Computed values

1. rhombohedral Zr$_2$Ta$_3$ in R$\bar{3}$m: revPBE (remark: doubtful: it includes the strain energy of another functional's geometry) formation energy per atom 0.2 eV/atom
2. rhombohedral Au$_4$GaSn in R3: revPBE+D3(BJ) (remark: doubtful: it includes the strain energy of another functional's geometry) formation energy per atom -0.1 eV/atom
3. Y3Sc4GaN8 in Pm: GGA-PBE formation energy per atom -1.5 eV/atom
4. cubic Rb$_2$TaNbO$_6$ in Fm$\bar{3}$m: r²SCAN formation energy per atom -2.8 eV/atom